{"compound": "Cu3Si2 (0001) surface", "space_group": "R-3m", "system": "9.8 Å film", "method": "r2SCAN meta-GGA", "specific surface energy [J/m²]": 1.79}
{"compound": "BiGaO3", "space_group": "Pcca", "system": "substitutional Hf on the Bi site, 1 in 8", "method": "r2SCAN+rVV10", "ΔE_sub [eV]": -4.55}
{"compound": "Rh2AgZn3", "space_group": "Cmmm", "system": "neutral antisite Ag on the Zn sublattice (14-fold site), 24-atom cell, from the pure elements", "method": "r2SCAN meta-GGA", "ΔE_f [eV]": 1.32}
{"compound": "HfVSi", "space_group": "Fmmm", "method": "r2SCAN meta-GGA", "volume per atom [Å³ per atom]": 15.8}